Computed values

- hydroxylated monoclinic HfO2(-111), with 2.3 terminal OH and 2.3 bridging OH per nm², O atom (in C5H13O2Si; bonded to C and Si, and to Hf of the surface; one of 2 alike) of the adsorbed product of the step O-H* + Si(nPr)(OMe)3 → O-Si(nPr)(OMe)2* + MeOH, coverage 0.76 per nm²: r2SCAN+rVV10 (remark: the product may have lower forms) r(O-C) 1.43 Å, r(O-Si) 1.75 Å, bond length between adsorbate O and surface Hf 2.25 Å, height z (z = 0 at the top heavy atom of the adsorbate-free surface) 0.4 Å
- dried amorphous SiO₂ surface with strained, exposed Si and a free OH density of 1.4 nm⁻², O atom (in C7H5CoO2; bonded to C) of reacted CoCp(CO)2 (inserted into a surface Si-O bond), coverage = 0.69/nm2: r2SCAN+rVV10 (remark: one small patch, and a learned potential made the glass; the surface is metastable, as it has a lower form; other products may be lower) r(O-C) 1.21 Å, height z (z = 0 at the top heavy atom of the adsorbate-free surface) -0.6 Å